First-principles data

DFT (r2SCAN) predicts that the vacancy–Mg complex (VC–MgSi) in 4H-SiC (4H host, complex of charge 0 spanning the C site (4 Si atoms 1.88–1.90 Å away) and the Si site (4 C atoms 1.88–1.89 Å away)) (remark: such values missed their lab check; the frozen core may make Si's shifts 10 to 20% too large) has a ΔEB(Si 2p) relative to the perfect crystal (initial state, mean of 3 atoms 2.4 Å from the defect centre) of 0.71 eV and a ΔEB(Si 2p) relative to the perfect crystal (initial state, mean of 2 atoms 3.2 Å from the defect centre) of -0.30 eV.